Simulation summary

With HSEsol, we obtain for Zn23Be8SnTe32 [P-42m] a ΔEf of -0.51 eV atom⁻¹.

With r²SCAN, we obtain for Mg2ScO2(BO3) [Pbam, orthorhombic] a shear modulus of 79 GPa and an elastic modulus (E) of 203 GPa.

With r²SCAN, we obtain for Hf2ZrCN2 [C2/c, monoclinic] a mean atomic volume of 12.1 A^3/atom.

Calculations on Cu3Cd2Ge [P4132] with r²SCAN yield a ΔEf of 0.01 eV atom⁻¹.

Calculations on a neutral Mg vacancy defect in MgVO2 [R-3m, rhombohedral] with r²SCAN yield a M_tot(with vacancy) − M_tot(pristine) of 0.61 μB.

Calculations on the Cu4CdZnGe2O8(1 1 0) surface [Pbcm, orthorhombic] with r²SCAN yield a specific surface energy of 0.86 J m⁻².

With HSE, we obtain for Ca2AgO2Cl [R-3m, rhombohedral] a calculated lowest direct bandgap of 4.42 eV and a bandgap calculated with spin–orbit coupling (SOC) of 4.12 eV.

Calculations on the La3Th2Si3C(11-20) surface [P63/mcm, hexagonal] with r²SCAN yield a specific surface energy of 0.98 J m⁻².

With HSE06 with spin-orbit coupling where it matters, over all directions, we obtain for HfTe3O8 [Ia-3, cubic] (carriers: electrons) a CBM effective mass of 1.05 mₑ.

With r2SCAN+rVV10, we obtain for AgCdAuSnS4 [I-4] a mean atomic volume of 24.0 A^3/atom.

With r2SCAN+rVV10, we obtain for the VGaAl2(1 1 2) surface [I-4m2, tetragonal] a specific surface energy of 1.79 J m⁻².

Calculations on CaV2O5 [Pmmn] with r²SCAN yield an incompressibility of 80 GPa.

With r2SCAN+rVV10, we obtain for Ni(BF4)F2 [C2/m] a ρ_calc of 3.46 g cm⁻³, a signed distance to the hull of all other phases (positive above) of 41 meV per atom and a crystal binding energy relative to isolated atoms of 4.53 eV atom⁻¹.

With HSE, we obtain for TlPO3 [P21/c, monoclinic] a net magnetization of 0.00 μ_B/atom.

Calculations on the (100) surface of Cu11Au7Si2 [C2/m] (slab: large) with r²SCAN yield a r²SCAN adsorption energy of H of -0.04 eV, a r²SCAN adsorption energy of O of 1.86 eV and a r2SCAN adsorption energy of H relative to that of O of -1.91 eV.

With r²SCAN, we obtain for Nb4CrSi3 [I4/mcm, tetragonal] a shear modulus of 114 GPa and an elastic modulus (E) of 284 GPa.